DFT results

r2SCAN gives ZrMnIn<sub>5</sub> (P4/mmm, no. 123) a zz component of the Zr electric-field-gradient tensor in its principal axis system of -1.64 ×10²¹ V/m², a Zr-site field-gradient asymmetry parameter of 0.00, a size of the Zr NMR quadrupolar coupling C<sub>Q</sub> of 6.97 MHz, a highest ν<sub>NQR</sub>(Zr) of 2.09 MHz, a zz component of the Mn electric-field-gradient tensor in its principal axis system of 0.99 ×10²¹ V/m² and a Mn-site field-gradient asymmetry parameter of 0.00.
r2SCAN gives Mg<sub>3</sub>Ag<sub>3</sub>Zn<sub>2</sub>Ga (P-62m, no. 189) a real part of the dielectric function at 633 nm of -11 and an absorptive part ε<sub>2</sub> of the complex permittivity for 633 nm light of 25.
r2SCAN predicts that Ba<sub>6</sub>AgIn<sub>3</sub> (P2<sub>1</sub>/m, no. 11) has a density of states at the Fermi level of 0.65 per eV per atom.
r2SCAN predicts that Na<sub>3</sub>NpZr<sub>2</sub>S<sub>6</sub> (C2/m, no. 12) has a PDOS(E<sub>F</sub>) of neptunium 6d orbitals per eV per atom of Np of 0.51, a PDOS(E<sub>F</sub>) of neptunium 5f orbitals per eV per atom of Np of 0.29, a PDOS(E<sub>F</sub>) of zirconium 4d orbitals per eV per atom of Zr of 1.27 and a PDOS(E<sub>F</sub>) of sulfur 3p orbitals per eV per atom of S of 0.088.
r2SCAN+rVV10 gives germanium(II) telluride (R-3m, no. 166) an interband absorption edge of 0.55 eV, a solar absorptivity of the opaque material of 51 %, a T<sub>vis</sub> of a 10 nm film of 19 %, a spectral width of the hyperbolic regime of 0.00 eV and a mean imaginary part of the interband dielectric function from 800 to 2500 nm of 8.7.
r2SCAN+U gives Y2FePuO8 (Cmmm) an electron DOS effective mass of 20 m₀, a CB effective density of states at 300 K of 2.2e+21 cm⁻³, an energy separation to the next conduction band of the same spin of 0.05 eV, a m<sub>h</sub> of 3.3 m₀, a hole density-of-states effective mass of 4.1 m₀ and a valence-band effective DOS at 300 K of 2.1e+20 cm⁻³.
r2SCAN predicts that CaLaPd<sub>5</sub>As<sub>2</sub> (P4/mmm, no. 123) has a 4s-projected electron count per As site in the occupied bands of 1.5, a normalized first moment of the occupied As 4s projected density of states about E<sub>F</sub> of -12.04 eV, a 4p-projected electron count per As site in the occupied bands of 3.6 and a normalized first moment of the occupied As 4p projected density of states about E<sub>F</sub> of -4.30 eV.
r2SCAN gives Sc6InP2S3 (C2/m) a 3p-projected electron count per P site in the occupied bands of 4.1, a normalized first moment of the occupied P 3p projected density of states about E<sub>F</sub> of -3.42 eV, a 3p-projected electron count per S site in the occupied bands of 4.8 and a normalized first moment of the occupied S 3p projected density of states about E<sub>F</sub> of -5.14 eV.
r2SCAN gives Ba<sub>2</sub>MgAg<sub>3</sub>In<sub>4</sub> (P-4m2, no. 115) an interband part of Im ε(ω) at a photon energy of 3 eV of 7.4 and an interband part of Im ε(ω) at a photon energy of 5 eV of 4.5.
r2SCAN predicts that AgZnPS<sub>4</sub> (Pna2<sub>1</sub>, no. 33) has an electron DOS effective mass of 1.8 m₀, a CB effective density of states at 300 K of 6.2e+19 cm⁻³, an energy separation to the next conduction band of 0.05 eV, a m<sub>h</sub> of 1.2 m₀, a hole density-of-states effective mass of 1.2 m₀ and a valence-band effective DOS at 300 K of 3.4e+19 cm⁻³.
r2SCAN predicts that Sc<sub>6</sub>CrRu<sub>5</sub> (Cmmm, no. 65) has a highest spin moment in any atom-centred sphere of 3.64 μ_B.
r2SCAN+U predicts that MnO₁₂P₃TiZn (Cc, monoclinic) has a Pugh ratio (K/G) of 3.79, a longitudinal wave velocity of 7.31 km/s, a shear wave velocity of 3.23 km/s, a Debye sound velocity v<sub>D</sub> of 3.65 km/s, a characteristic Debye temperature Θ of 474 K and a κ<sub>ph</sub>,min of 1.5 W m-1 K-1.